Simulation summary

r2SCAN meta-GGA gives cubic Mg23La6Si (Fm-3m, #225) a crystallographic density Dx of 2.99 g/cm^3, a signed distance to the hull of all other phases (positive above) of -7 meV/atom, a crystal binding energy relative to isolated atoms of 2.43 eV atom⁻¹ and a total density of states (TDOS) at EF of 0.66 per eV per atom.
r²SCAN+rVV10 gives monoclinic YSr3O4 (P2/c, #13) a crystallographic density Dx of 5.42 g/cm^3, a signed distance to the hull of all other phases (positive above) of 87 meV/atom, a crystal binding energy relative to isolated atoms of 5.75 eV atom⁻¹ and a total density of states (TDOS) at EF of 0.20 per eV per atom.
r2SCAN meta-GGA gives trigonal TiMn2O6 (P-31m, #162) a crystallographic density Dx of 4.10 g/cm^3 and a crystal binding energy relative to isolated atoms of 5.45 eV atom⁻¹.
r2SCAN meta-GGA gives trigonal SnTi2Al2Si2O13 (P312, #149) a crystallographic density Dx of 3.96 g/cm^3, a signed distance to the hull of all other phases (positive above) of 54 meV/atom and a crystal binding energy relative to isolated atoms of 6.26 eV atom⁻¹.
vdW-DF-cx predicts that Pb2S3 (R-3m) has a crystallographic density Dx of 7.08 g/cm^3, a signed distance to the hull of all other phases (positive above) of 217 meV/atom and a total density of states (TDOS) at EF of 0.49 per eV per atom.
r²SCAN+U predicts that tetragonal TiAlTlSiO6 (I4_1/a, #88) has a crystallographic density Dx of 4.17 g/cm^3 and a signed distance to the hull of all other phases (positive above) of 59 meV/atom.
r2SCAN meta-GGA predicts that tetragonal BeCu2GeS4 (I-42m, #121) has a crystallographic density Dx of 4.08 g/cm^3, a signed distance to the hull of all other phases (positive above) of 26 meV/atom and a crystal binding energy relative to isolated atoms of 4.00 eV atom⁻¹.
r2SCAN meta-GGA gives triclinic Nb2TiZrO6N2 (P-1, #2) a crystallographic density Dx of 5.73 g/cm^3, a signed distance to the hull of all other phases (positive above) of 31 meV/atom and a crystal binding energy relative to isolated atoms of 6.89 eV atom⁻¹.